We ran r²SCAN on the Co₄Rh₃ (112̄0) surface (space group R3̄m) (6.5 Å film) and found that its net magnetic moment μ is 1.51 μB per atom. We ran HSE06 on manganese disulfide (space group P6₃mc) and found that its net magnetic moment μ is 1.00 μB per atom. We ran PBEsol+U on AlVF₅ (space group Immm) and found that its net magnetic moment μ is 0.43 μB per atom. We ran PBEsol on the MoFe₂ (101̄0) surface (space group P6₃/mmc) (12.0 Å film) and found that its net magnetic moment μ is 0.54 μB per atom. We ran HLE17 on CrInBF₆ (space group P1) and found that its net magnetic moment μ is 0.44 μB per atom. When AgRhP₂O₈ (space group C2/m) is calculated with r²SCAN, the net magnetic moment μ is 0.07 μB per atom. We ran r2SCAN+SOC on Ga₂Mn₂Si (space group P3̄m1) and found that its net magnetic moment μ is 0.98 μB per atom. We ran LDA on the Co₅V (100) surface (space group Cmmm) (8.7 Å film) (remark: doubtful) and found that its net magnetic moment μ is 0.77 μB per atom. We ran r²SCAN on a (0001) film of Al₃Ti₄ (about 11 Å thick, with Si for the outermost Al) (remark: doubtful) and found that its net magnetic moment μ is 0.27 μB per atom. We ran r²SCAN on the CoFe₃Mn (010) surface (space group Imm2) (5.2 Å film) (remark: doubtful: the result may owe much to the strain of another method's geometry) and found that its net magnetic moment μ is 2.81 μB per atom. We ran r²SCAN on NiCu₃Pt₃Co (space group C2) and found that its net magnetic moment μ is 0.42 μB per atom. When Cu₅Pt₂Co₂ (space group Imm2) is calculated with PBEsol, the net magnetic moment μ is 0.44 μB per atom.